Computed values

According to optB88-vdW, TaWV2Ge2 (P4mm) has a density of states N(E) averaged over approximately EF ± 0.4 eV of 0.707 states/eV per atom.
At the EV93 level, NaScIn2Cl6 (R3) shows a mean high-frequency relative permittivity of 3.502, a polarization-averaged long-wavelength refractive index of 1.871 and a refractive index difference ne − no of -0.014.
At the HSE06 level, Ti3Rh (Pm-3n) shows an E_form of -0.45 eV per atom.
According to PBEsol+SOC, Ta2BeCo3 (R-3m) (on the lattice of Ta2BeNb3) has a density of states N(E) averaged over approximately EF ± 0.2 eV of 1.901 states/eV per atom, a maximum local spin moment of 1.599 μB and a max. abs. orbital moment on a single atom of 0.149 μB.
According to LDA, MgLaNS (P4/mmm) has a volume per atom of 18.2 Å³/atom.
At the r2SCAN level, V2Al3 (C2/m) shows a volume per atom of 14.3 Å³/atom.
At the rev-vdW-DF2 level, BaMgZnSe3 (Cmcm) shows a calculated VBM–CBM gap of 1.86 eV.
According to LDA, CsK2Cu3As2 (R-3m) has a volume per atom of 23.7 Å³/atom.
According to RS-DDH, Rb2ZrI6 (Fm-3m) has a calculated min. direct gap of 3.330 eV.
At the PBEsol level, CaWO4 (P2/c) shows an E_form of -2.70 eV per atom. When CaWO4 (I41/a) is measured, the formation enthalpy is -387 kcal/mol (298 K).
At the PBEsol level, BaZrSb2O8 (P-3m1) shows a bulk modulus B of 59 GPa.
At the r2SCAN level, Cd3HgS2Te2 (P3m1) shows an a-axis lattice constant of 4.397 Å, a unit-cell edge length c of 14.43 Å, a density of 5.892 g/cc, a mean NN distance of 2.629 Å, a shortest Cd nearest-neighbour distance of 2.543 Å and a maximum distance from Cd to its first-shell neighbors of 2.848 Å.
At the HSE06 level, NbSi (Fm-3m) shows a density of states N(E) averaged over approximately EF ± 0.2 eV of 0.540 states/eV per atom and an average Fermi velocity of 6.762 10⁵ m/s.
At the PET-OMat-S (machine-learned potential) level, VCrTi2Ta2C6 (C2) shows a VRH shear modulus G of 174.5 GPa, a modulus of elasticity (Hill average) of 429.7 GPa, a max. Γ phonon freq. (computed cell) of 765.9 cm⁻¹, a polycrystalline Poisson's ratio ν (Hill average) of 0.231, an isotropic aggregate VP of 7.615 km s⁻¹ and an aggregate shear-wave velocity VS of 4.503 km s⁻¹.
At the LDA (VWN) level, Sc4HfTiIn6 (I4/mmm) (+2.25% biaxial strain parallel to (001)) shows a density of states N(E) averaged over approximately EF ± 0.4 eV of 0.937 states/eV per atom and a maximum local spin moment of 0.000 μB.
According to MACE-MPA-0 (machine-learned potential), Sb3O4Br (P4/mmm) has a lowest optical phonon frequency at Γ (imaginary shown as negative) of -40.19 cm⁻¹.